First-principles data

[r²SCAN+rVV10] ZrO2 [P42/nmc], (100) surface, 5.4 Å film: electron affinity = 1.98 eV [experimental value: ZrO2 (phase not stated): electron affinity 2.4 eV]
[DFT-PBE] GaPO4 [I-4], (100) surface, 7.4 Å film: electron affinity = 5.32 eV
[DFT-PBEsol] Zn2CdTe3 [P3m1, #156], (11-20) slab, 8.9 Å film: electron affinity = 3.71 eV
[DFT (LDA)] M'-YTaO4 [P2/c], (010) surface, 5.5 Å film: electron affinity = 3.28 eV